Computed values

At the DFT-HSE06 level, PrRbSe$_{2}$ [R-3m, #166] (at a pressure of 0.5 GPa) shows a largest local spin magnetic moment μ$_{spin}$ of 1.988 Bohr magnetons.
According to MS-B86bl, AgNi2AsO6 [R3] (spins alternating (10-11) planes) has a largest local spin magnetic moment μ$_{spin}$ of 1.612 Bohr magnetons.
According to DFT-PBEsol, RbCrSnSe4 [P1] (P1 order with 67% unlike pairs) has a largest local spin magnetic moment μ$_{spin}$ of 2.685 Bohr magnetons and an energy per atom referenced to the Pm atomic arrangement of 4.285 meV atom⁻¹.
At the r2SCAN-L level, MnRb$_{2}$CsO$_{4}$ [I-4, #82] (in the CsRb$_{2}$ReO$_{4}$ lattice) shows a largest local spin magnetic moment μ$_{spin}$ of 1.597 Bohr magnetons.
According to LDA+U, C$_{8}$H$_{12}$Cl$_{4}$N$_{4}$O$_{2}$V$_{2}$ [P-1, #2] (at a pressure of 2 GPa) has a largest local spin magnetic moment μ$_{spin}$ of 1.006 Bohr magnetons.
At the DFT-PBEsol level, MoCdF$_{6}$ [R-3, #148] (-1.6% (0001) biaxial strain) shows a largest local spin magnetic moment μ$_{spin}$ of 1.224 Bohr magnetons.
According to DFT-HSE06, HMnOI [Pmc2$_{1}$, #26] has a largest local spin magnetic moment μ$_{spin}$ of 4.581 Bohr magnetons.
According to DFT-HSE06, Ag$_{2}$MnMgCs$_{2}$S$_{4}$ [C222, #21] has a largest local spin magnetic moment μ$_{spin}$ of 4.442 Bohr magnetons and a median optical transition energy of 7.154 eV.
At the r2SCAN+SOC level, Ca2VO4 [Pbam] (spins ferromagnetic) shows a largest local spin magnetic moment μ$_{spin}$ of 1.010 Bohr magnetons and a maximum absolute site-resolved orbital moment m$_{orb}$ of 0.014 Bohr magnetons.
According to AK13, ErRbS$_{2}$ [R-3m, #166] (+2% axial strain in the [1-100] direction) has a largest local spin magnetic moment μ$_{spin}$ of 2.840 Bohr magnetons.
According to DFT-r2SCAN, Fe$_{2}$BeO$_{4}$ [Pnma, #62] has a largest local spin magnetic moment μ$_{spin}$ of 4.090 Bohr magnetons.
According to PBEsol+U+SOC, RbPrS2 [R-3m] (+1.5% biaxial strain in the (0001) plane, other dimensions held) (remark: doubtful: the run may have ended in a false, metastable or unconverged electronic or spin state) has a largest local spin magnetic moment μ$_{spin}$ of 1.889 Bohr magnetons and a maximum absolute site-resolved orbital moment m$_{orb}$ of 0.793 Bohr magnetons.